Calculated properties

Within r2SCAN+rVV10, a Si atom (bonded to 2 F, and to 2 Ru of the surface) of intact adsorbed SiF2 on clean (110) surface of RuAl (adsorbate coverage of 1.00 per nm²) is found to have a bond length Si-F of 1.61 Å, a bond length Si-Ru (to the surface) of 2.36 Å and a height above the adsorbate-free surface's top heavy atom of 1.9 Å.
A surface Si atom (bonded to F and 2 O, and to O of the adsorbate; 1.2 Å below the adsorbate-free surface's top heavy atom) beside reacted butanal (inserted into a surface Si-O bond) on amorphous SiO$_{2}$ with a surface fluorine density of 4.1 nm⁻² (adsorbate coverage of 0.69 per nm²) was studied in r2SCAN+rVV10 (remark: one small patch, and a learned potential made the glass; the surface is metastable, as it has a lower form; other products may be lower), where its bond length Si-F equals 1.57 Å, its shortest bond length Si-O equals 1.60 Å, its longest bond length Si-O equals 1.61 Å and its bond length Si-O (to the adsorbate) equals 1.60 Å.